Calculated properties

When Sn4S3Se (Cmmm) (+2.25% biaxial strain in the (001) plane) is calculated with LDA, the energy relative to the unstrained cell is 8.550 meV/atom and the mean in-plane stress, positive in tension is 2.487 GPa.

We ran PET-MAD-S 1.6 (machine-learned potential) on a sheet of TaMoSe4 (+1.5% uniaxial strain in its plane, at right angles to a shortest lattice vector) and found that its energy relative to the unstrained cell is 1.926 meV/atom and its uniaxial stress, positive in tension is 1.235 N/m.

When Zr6NiTe2 (P-62m) (-2.4% biaxial strain in the (10-10) plane, other dimensions held) is calculated with SevenNet-l3i5 (machine-learned potential), the energy relative to the unstrained cell is 17.18 meV/atom and the mean in-plane stress, positive in tension is -5.683 GPa.

When FeNi2 (I4/mmm) (+0.8% biaxial strain in the (001) plane) is calculated with EAM (force field), the energy relative to the unstrained cell is 0.893 meV/atom and the mean in-plane stress, positive in tension is 1.678 GPa.

When Pt10Zn3Sn3 (Amm2) (+2.4% biaxial strain in the (100) plane, other dimensions held) is calculated with GGA-PBEsol, the energy relative to the unstrained cell is 22.20 meV/atom and the mean in-plane stress, positive in tension is 8.891 GPa.

We ran LDA on Al3NP2 (P3m1) (+1.5% biaxial strain in the (0001) plane) and found that its energy relative to the unstrained cell is 4.676 meV/atom and its mean in-plane stress, positive in tension is 2.990 GPa.

We ran WC on a sheet of TiSn2S3Se3 (+1% uniaxial strain along a shortest lattice vector, other dimensions held) and found that its energy relative to the unstrained cell is 0.500 meV/atom and its uniaxial stress, positive in tension is 0.597 N/m.

When BN (P-6m2) (+3% biaxial strain in the (0001) plane, other dimensions held) is calculated with optB88-vdW, the energy relative to the unstrained cell is 49.91 meV/atom and the mean in-plane stress, positive in tension is 28.32 GPa.

When MgZn5O6 (R3) (-3% biaxial strain in the (10-10) plane) is calculated with MACE-MPA-0+D3(BJ) (machine-learned potential), the energy relative to the unstrained cell is 10.88 meV/atom and the mean in-plane stress, positive in tension is -4.469 GPa.

When rock-salt PbTe (Fm-3m) (+0.5% biaxial strain in the (001) plane) is calculated with GFN1-xTB (tight binding), the energy relative to the unstrained cell is 1.462 meV/atom and the mean in-plane stress, positive in tension is 1.491 GPa.

We ran PET-MAD-S 1.6 (machine-learned potential) on PbSnSeTe (P4/mmm) (-1% uniaxial strain along [110]) and found that its energy relative to the unstrained cell is 1.123 meV/atom and its uniaxial stress, positive in tension is -1.144 GPa.

We ran optB88-vdW on Cu3In2AlO6 (C2/m) (-1% uniaxial strain along [100]) and found that its energy relative to the unstrained cell is 0.879 meV/atom and its uniaxial stress, positive in tension is -2.129 GPa.